Formula & Symmetry & Case & Functional & Remark & Result & experiment \\
\hline
ZrHfPb2O6 & R3m, rhombohedral & - & PBE & - & C44 44.99 GPa; ν_VRH 0.302; longitudinal sound speed in the polycrystalline material 4.778 km s⁻¹; aggregate shear-wave velocity VS 2.544 km s⁻¹; Debye temperature ΘD from the average sound velocity 344.4 K & - \\
Cs6O2ICl & P-6m2 & - & LDA & - & enthalpy of formation -1.80 eV/atom & - \\
CuAl & P4/mmm, tetragonal & - & PBEsol & - & mass density 5.779 g/cm^3; mean nearest-neighbour distance 2.573 Å; avg. distance from Al to its 12 NNs 2.667 Å; avg. distance from Cu to its 12 NNs 2.667 Å & CuAl (η, C2/m): density 5.31 g/cm³ \\
(001) BeLiAs surface & P4/nmm, tetragonal & film 6.1 angstroms in thickness & PBE0@PBE & - & theoretical minimum direct energy gap 2.735 eV & - \\
Y2CaSe4 & P2/m, monoclinic & - & r2SCAN & - & mean atomic volume 28.4 Å^3/atom & - \\
Ti3NbO8 & Cmmm, orthorhombic & N replacing O (site 2 of 3), 6.25% N substitution & PBEsol & - & lattice parameter a 6.552 Å; unit-cell parameter b 6.598 Å; unit cell dimension c 5.954 Å; average distance from the dopant site to its 3 nearest neighbors 1.925 Å; volumetric strain based on volume per atom 0.153 % & - \\
α-CuAgPO4 & - & neutral Cu vacancy, 28-site supercell, all Δμ = 0 relative to the elemental phases & PET-OMat-S (machine-learned potential) & - & formation enthalpy 1.72 eV & - \\
(010) TiZrHfN3 surface & Imm2, orthorhombic & film 6.7 angstroms in thickness & PBE & - & average DOS within approximately ±0.2 eV of the Fermi level 0.387 states/eV per atom & - \\
Ge2Sb4SeTe7 & P1, triclinic & Sn replacing Sb (site 3 of 4), 1 in every 8 substituted & LDA & doubtful: it includes the strain energy of another functional's geometry & substitution energy -0.34 eV & - \\
(010) Al2GeSiO7 surface & Cm, monoclinic & film 3.9 angstroms in thickness & PBEsol & - & mean nearest-neighbour distance 1.756 Å; slab thickness between the outermost nuclei 2.922 Å; smallest interatomic separation 1.683 Å & - \\
MoTaCN & P3m1, trigonal & - & PBEsol & - & enthalpy of formation -0.56 eV/atom & - \\
Nb2Ta2ZrHfN6 & Cm, monoclinic & - & MACE-MPA-0 (machine-learned potential) & - & mean atomic volume 11.1 Å^3/atom & - \\
BiLaSr & I4/mmm, tetragonal & - & PET-MAD-S 1.6 (machine-learned potential) & - & bulk modulus 34 GPa & - \\
Ti3MoSi8 & Imm2 & neutral Mo-on-Ti antisite (site 2 of 2), 36-atom cell, from the pure elements & r2SCAN & doubtful: it includes the strain energy of another functional's geometry & formation enthalpy 1.50 eV & - \\
PbS & - & 2D form & LDA & - & CBM depth below vacuum 3.04 eV & - \\
Ge2PbC3 & P3m1 & neutral Ge vacancy (site 1 of 2), 24-atom cell, from the pure elements & PBEsol & - & formation enthalpy 0.90 eV & - \\